formula, space group, system, theory, result
C20H12N4S4, C2/c, at p = 1 GPa, DD-RSH-CAM, calculated minimum direct band gap 2.417 eV
BeCd3S4, I-42m, -1% uniaxial strain along [110], TASK, calculated electronic band gap 3.1 eV